crystal & symmetry & case & theory & remark & result \\
\hline
Ti2Rh & I4/mmm & Sb substituting for Ti, 10% Sb & DFT (r2SCAN) & - & density of states within about 0.4 eV of the Fermi level 0.630 states/eV per atom \\
CuIn5 & I4/mcm & Pt substituting for Cu, 1 in 4 & HSEsol & - & density of states within about 0.4 eV of the Fermi level 0.289 states/eV per atom \\
Co$_{25}$Pb$_2$ & R$\bar{3}$m & far pair & DFT (PBEsol) & - & density of states within about 0.4 eV of the Fermi level 1.100 states/eV per atom; spin polarisation near the Fermi level -60.05 %; largest spin moment on one atom 1.667 μB \\
Zr$_3$PtPd$_2$Al$_3$ & P31m & - & DFT (PBEsol) & - & density of states within about 0.4 eV of the Fermi level 0.654 states/eV per atom \\
ordered W$_{0.5}$Mo$_{0.5}$Si & P4mm & neutral Mo on the W site, 32-atom cell & r2SCAN+SOC & - & density of states within about 0.4 eV of the Fermi level 0.307 states/eV per atom \\
Ta$_4$NbMo$_2$C$_7$ & Cm & Mo-site Mn (site 1 of 2), 1 in 6 & HISS & - & density of states within about 0.4 eV of the Fermi level 0.225 states/eV per atom; spin polarisation near the Fermi level 0.96 %; net spin moment of the cell 4.849 μB; largest spin moment on one atom 4.050 μB \\
AlPt$_{27}$Pd$_4$ & Pm$\bar{3}$m & - & AM05 & - & density of states within about 0.4 eV of the Fermi level 1.405 states/eV per atom \\
TiRuRhIn & F$\bar{4}$3m & neutral Ti on the In site, 32-atom cell & DFT (PBEsol) & - & density of states within about 0.4 eV of the Fermi level 0.434 states/eV per atom \\
Pd$_7$AlGe$_2$ & I4/mmm & - & DFT (r2SCAN) & - & density of states within about 0.4 eV of the Fermi level 0.289 states/eV per atom \\
ordered Ta$_{0.5}$Nb$_{0.5}$W$_3$ & P4/mmm & neutral Nb on the Ta site, 32-atom cell & hybrid DFT (HSE06) & - & density of states within about 0.4 eV of the Fermi level 0.337 states/eV per atom \\
Ru$_4$NiAl$_3$Ge$_2$ & C2/m & - & r2SCAN+rVV10 & - & density of states within about 0.4 eV of the Fermi level 0.200 states/eV per atom \\
CeIr$_2$B$_2$C & I4/mmm & - & DFT (PBEsol) & - & density of states within about 0.4 eV of the Fermi level 1.152 states/eV per atom \\
Sc$_4$GeSe$_3$ & I4/mmm & - & HSEsol & - & density of states within about 0.4 eV of the Fermi level 0.333 states/eV per atom \\
MnRh$_4$NiGa$_2$ & P4/mmm & - & DFT (r2SCAN) & - & density of states within about 0.4 eV of the Fermi level 0.459 states/eV per atom; spin polarisation near the Fermi level -30.31 %; largest spin moment on one atom 3.945 μB \\
SrZr2Pt2 & I4/mmm & neutral Sr interstitial, 25-atom cell & DFT (PBEsol) & doubtful: the average over energy may be far from the value at the Fermi level itself, and can even change the other way & density of states within about 0.4 eV of the Fermi level 0.604 states/eV per atom \\
ordered RuGe$_{0.125}$Si$_{0.875}$ & P4/mmm & - & LAK & - & density of states within about 0.4 eV of the Fermi level 0.150 states/eV per atom \\
ScRh$_3$Si$_7$ & R$\bar{3}$c & Si-site Zn (9-fold site), 1 in 28 & hybrid DFT (HSE06) & - & density of states within about 0.4 eV of the Fermi level 0.109 states/eV per atom \\
Y$_5$Ge$_3$C & P6$_3$/mcm & Ge-site Sn, 16.7% Sn & DFT (LDA) & - & density of states within about 0.4 eV of the Fermi level 0.541 states/eV per atom \\
ScPtGa & P-6m2 & - & DFT (PBEsol) & - & density of states within about 0.4 eV of the Fermi level 0.595 states/eV per atom \\
ScPdGa$_4$ & P2$_1$/m & neutral Pd on the Ga site (6-fold site), 24-atom cell & DFT (PBEsol) & - & density of states within about 0.4 eV of the Fermi level 0.337 states/eV per atom \\
ZrCoNiZn & F$\bar{4}$3m & neutral Co on the Ni site, 32-atom cell & hybrid DFT (HSE06) & doubtful: the cells may be in different spin or electronic states, so their differences needn't come from the stated change & density of states within about 0.4 eV of the Fermi level 0.360 states/eV per atom; net spin moment of the cell 7.272 μB \\
Ti$_6$CuAl & P$\bar{6}$m2 & neutral Ti-site vacancy (site 1 of 2), 24-atom cell & DFT (LDA) & - & density of states within about 0.4 eV of the Fermi level 1.411 states/eV per atom \\
Ba$_3$LaTe$_4$ & Cmmm & Ba-site Ca (site 1 of 2), 1 in 12 & r2SCAN+D3(BJ)-ATM+SOC & - & density of states within about 0.4 eV of the Fermi level 0.449 states/eV per atom \\
SrMgIn$_2$Al & I$\bar{4}$m2 & neutral Al-site vacancy, 25-atom cell & r2SCAN+SOC & - & density of states within about 0.4 eV of the Fermi level 0.370 states/eV per atom \\
Pd$_2$NiTe$_6$ & P$\bar{3}$1m & neutral Te-site vacancy, 27-atom cell & TM & - & density of states within about 0.4 eV of the Fermi level 0.528 states/eV per atom \\
HfIrPtNi & Pmmm & Au substituting for Pt, 1 in 8 & DFT (r2SCAN) & - & density of states within about 0.4 eV of the Fermi level 0.453 states/eV per atom; spin polarisation near the Fermi level -39.23 %; net spin moment of the cell 4.433 μB; largest spin moment on one atom 0.466 μB \\
BaFe2C2 & I4/mmm & neutral Ba vacancy, 25-atom cell & DFT (r2SCAN) & - & density of states within about 0.4 eV of the Fermi level 0.673 states/eV per atom \\
In$_3$AlN$_2$P$_2$ & Pmm2 & neutral P on the Al site, 32-atom cell & DFT (r2SCAN) & - & density of states within about 0.4 eV of the Fermi level 0.067 states/eV per atom \\
Ti$_3$MoAl$_2$ & Cmmm & - & DFT (PBEsol) & - & density of states within about 0.4 eV of the Fermi level 0.626 states/eV per atom \\
TiCu$_2$Al & Fm$\bar{3}$m & Cu-site Sb, 1 in 16 & r2SCAN-L & - & density of states within about 0.4 eV of the Fermi level 0.514 states/eV per atom \\
Ba$_5$Sr$_4$Ca$_4$ & P$\bar{1}$ & neutral Ca-site vacancy (site 1 of 2), 26-atom cell & DFT (PBEsol) & - & density of states within about 0.4 eV of the Fermi level 1.461 states/eV per atom \\
AuCu$_3$ & P6$_3$/mmc & Cu-site Li, 1 in 18 & DFT (PBEsol) & - & density of states within about 0.4 eV of the Fermi level 0.321 states/eV per atom \\